Computed values

With r2SCAN, we obtain for the (012) surface of orthorhombic perovskite strontium stannate [Pnma] a surface energy of 1.51 J/m2. With r2SCAN, we obtain for the (10-14) surface of Mg2ZrTa2O9 [R-3c] an ionization potential of 6.92 eV.